Crystal & Space group & experiment & Theory & Remark & Calculated band gap [eV] \\
\hline
chalcopyrite AgInS$_{2}$ & - & band gap = 1.9 eV (chalcopyrite, 298 K, low-temperature form) & DFT (LDA) & doubtful: the gap is so narrow that the bands may be crossed or inverted & 0.1 \\
BaAl$_{2}$PbO$_{6}$ & I$\bar{4}$2m & - & DFT-PBE & - & 0.0 \\